formula & space group & case & method & remark & result \\
\hline
Ca$_{2}$Rh$_{3}$Ni & R$\bar{3}$m & - & GGA-PBEsol & - & lowest optical phonon at the zone centre (negative if imaginary) 103.7 cm⁻¹ \\
TiTaGaC & P$\bar{3}$m1 & lattice fixed to that of HfTaGaC & r2SCAN meta-GGA & - & mean distance to the nearest neighbour 2.366 Å; mean distance from the Ti site to its 3 nearest neighbours 2.165 Å \\
A15 V$_{3}$Pd & Pm$\bar{3}$n & - & GGA-PBEsol & - & highest zone-centre vibration of the computed cell 266.8 cm⁻¹; Poisson's ratio (Hill average) 0.327; longitudinal speed of sound in a polycrystal 6.398 km/s; transverse speed of sound in a polycrystal 3.246 km/s; elastic Debye temperature 456.0 K \\
ZrTiNb$_{2}$N$_{4}$ & Pmm2 & - & GGA-PBEsol & - & density of states within about 0.2 eV of the Fermi level 0.365 states/eV per atom; shear modulus (Hill average) 168.9 GPa; Young's modulus (Hill average) 427.6 GPa; Poisson's ratio (Hill average) 0.266; longitudinal speed of sound in a polycrystal 8.387 km/s; transverse speed of sound in a polycrystal 4.736 km/s \\
YZrSb & P4/nmm & - & GGA-PBEsol & - & formation energy -0.90 eV per atom \\
Li$_{2}$BaCaSb$_{2}$ & P$\bar{3}$m1 & - & optB88-vdW & without LO-TO splitting & highest zone-center phonon 375 cm⁻¹ \\
RbSnH & Ama2 & - & AFQMC & - & cohesive energy 2.425 eV/atom \\
Na$_{2}$ZnO$_{2}$ & I4/mmm & - & DFT-LDA & - & lowest optical phonon at the zone centre (negative if imaginary) 112.0 cm⁻¹ \\